Calculated properties

Q: What does hybrid DFT (HSE06) give for CdHgCa2S4 [No. 121]?
A: The net magnetic moment μ is 0.00 μB/atom.

Q: What does r2SCAN+rVV10 give for Ta4GaTe4Se4 [No. 216] (remark: the magnetic order is undecided)?
A: The net magnetic moment μ is 0.07 μB/atom.

Q: What does hybrid DFT (HSE06) give for TeSeO4 [No. 46]?
A: The net magnetic moment μ is 0.00 μB/atom.

Task: estimate the r2SCAN+rVV10 result for SbTeSe4 [P-1].
Answer: net magnetic moment μ 0.00 μB/atom

Task: estimate the r2SCAN+rVV10 result for GeAsSe [No. 52].
Answer: net magnetic moment μ 0.00 μB/atom

In the lab, Co3Y (R-3m) shows a saturation moment per atom of 0.38 μB (crystalline, average Co moment).
Q: What does DFT (r2SCAN) give for Co3Y [No. 166]?
A: The net magnetic moment μ is 1.01 μB/atom.

Task: estimate the hybrid DFT (HSE06) result for AlInRb2F6 [No. 225].
Answer: net magnetic moment μ 0.00 μB/atom

In the lab, Co (Im-3m) shows a saturation moment per atom of 1.41 μB (bcc).
Task: estimate the OFR2 result for Co [No. 229].
Answer: net magnetic moment μ 1.81 μB/atom

Task: estimate the r2SCAN+rVV10 result for Ni7Ta3 [No. 2].
Answer: net magnetic moment μ 0.00 μB/atom

Task: estimate the r2SCAN+U result for Mn2BiO6 [No. 162].
Answer: net magnetic moment μ 0.00 μB/atom

Q: What does r2SCAN+rVV10 give for HgPm4S2 [No. 63] (remark: 4f moments left out; the magnetic order is undecided)?
A: The net magnetic moment μ is 0.12 μB/atom.

Q: What does DFT (r2SCAN) give for Rb2RuO4 [Pnma]?
A: The net magnetic moment μ is 0.00 μB/atom.